Calculated properties

At the rev-vdW-DF2 level, AlHF2* → AlHF* + F* on Pt(111) (remark: this method puts whole depositions too far uphill) shows a reaction energy (each species adsorbed separately) of 1.20 eV. According to r²SCAN+rVV10, the reaction SbH* → Sb* + H* (decomposition of an adsorbed fragment; the group's H moves to a surface Ge atom that is bonded to its site) bridging neighbouring atoms of two dimers in one row (Si and Si) on otherwise clean pseudomorphic Si0.5Ge0.5(001)-2×1 on Si (−2.0% in-plane strain) (2.36 nm² cell) (remark: not checked against measurements; one random arrangement of the alloy; the reference surface relaxed to a lower form) has a reaction energy of -0.14 eV and a reaction energy (to the product, at the best site found) of -0.34 eV.